Formula, Symmetry, Theory, Mean distance between the strontium site and the 12 closest atoms [angstrom]
SrIn4Bi2, #12, DFT (PBEsol), 3.500